DFT (r2SCAN) run on Nb9Pt4Ga (I4/mcm) finished: avg. Bader charge (Nb) = 0.76 e, avg. Bader charge (Pt) = -1.46 e, avg. Bader charge (Ga) = -1.01 e
DFT (r2SCAN) run on VCo₃Ni₄ (#139) finished: plasma energy = 3.95 eV, rms Fermi velocity ⟨v_F²⟩^(1/2) = 3.06 ×10⁵ m/s, product of electrical resistivity ρ and carrier mean free path λ = 10.8 ×10⁻¹⁶ Ω m², lowest free-carrier plasma energy = 2.96 eV, ħω_p (max) = 4.36 eV, ρλ along the most favorable axis = 8.98 ×10⁻¹⁶ Ω m²
r²SCAN+U run on potassium cobalt formate (KCo(HCO₂)₃) (#15) finished: B/G = 1.93, longitudinal wave speed cL = 4.60 km s⁻¹, transverse acoustic velocity = 2.55 km s⁻¹, average speed of sound = 2.84 km s⁻¹, θD = 372 K, minimum phonon thermal conductivity = 1.0 W m⁻¹ K⁻¹
r²SCAN+rVV10 run on BaAg2SiTe2Se2 (Fmm2) finished: average volume per atom = 28.5 Å³/atom
r²SCAN+rVV10 run on SrRuGe (#129) finished: CIE 1976 lightness = 71, a* (CIELAB colour) = 1, CIELAB yellow-blue coordinate b* = 3, chroma in the CIE L*a*b* colour space = 3
r²SCAN+U run on hexagonal lithium manganese borate finished: avg. Bader charge (Li) = 0.90 e, avg. Bader charge (Mn) = 1.53 e, avg. Bader charge (B) = 2.40 e, avg. Bader charge (O) = -1.61 e
DFT (r2SCAN) run on Sr4Rh7P6 (Im-3m) finished: Sr 4d partial density of states at the Fermi level per eV per Sr atom = 0.19, Rh 4d partial density of states at the Fermi level per eV per Rh atom = 0.27, P 3p partial density of states at the Fermi level per eV per P atom = 0.22
DFT (r2SCAN) run on NaBa3Y3Si6O20 (Ama2) finished: effective mass of electrons = 0.53 mₑ